First-principles data

Co2RuTa (P4/mmm) / r²SCAN / DOS(E_F): 0.55 per eV per atom
BaBiF7Mg (P21/c) / r²SCAN / main component V_zz of the EFG tensor at Ba: -7.68 ×10²¹ V/m² / Ba-site field-gradient asymmetry parameter: 0.66 / magnitude of the Ba quadrupole coupling constant: 43.8 MHz / highest nuclear quadrupole resonance frequency of barium: 23.4 MHz / main component V_zz of the EFG tensor at Bi: 10.8 ×10²¹ V/m² / Bi-site field-gradient asymmetry parameter: 0.54
AuBaO2 (P63/mmc) / r²SCAN / N(E_F) with SOC: 0.70 per eV per atom
Ni2RhPt8 (P-1) / r²SCAN / first-neighbor distance r(Ni–Pt): 2.63 angstrom / closest Pt–Pt contact distance: 2.68 angstrom / first-neighbor distance r(Rh–Pt): 2.70 angstrom
AgAsCa2O6 (Cmc21) / r²SCAN / electron effective mass m*: 2.20 m_0
IrPtRuV (Pmmm) / r²SCAN / E_form: -0.4 eV atom⁻¹
FeSi2Y (P21/m) / r²SCAN (remark: With all its spins parallel, the crystal lies 401 meV per spin above this order in r2SCAN, which is far more than in the model. So its spins don't follow the model, and none of these values can be relied on) / T_CW: -168 K
Ge2LaNi4 (R-3m) / r²SCAN / E_form: -0.5 eV atom⁻¹
CuHfInSe3 (P21/m) / r²SCAN / electron mass parallel to the b-axis: 0.40 m_0 / m_e* (⊥ bc): 0.85 m_0 / electron m* (∥ c): 1.7 m_0
Cu2LiS4Sb (I-42m) / HSE06 / theoretical bandgap energy: 1.2 eV
MnPtRuZn (F-43m) / r²SCAN / bare Drude plasma energy: 3.40 eV / quasi-static Q_LSPR (−ε_1/ε_2) at 633 nm: 0.02 / solar absorptivity of the opaque material: 41 % / VLT (10 nm film): 20 % / average interband contribution to Im(ε) in the 800–2500 nm range: 43
Ac2CuO6Ru (I4/m), 99Ru Mössbauer effect / r²SCAN / Ru isomer shift relative to Ru metal: -0.21 mm/s / Mössbauer quadrupole coupling of ruthenium: 0.49 mm/s / main component V_zz of the EFG tensor at Ru: 6.32 ×10²¹ V/m² / Ru-site field-gradient asymmetry parameter: 0.00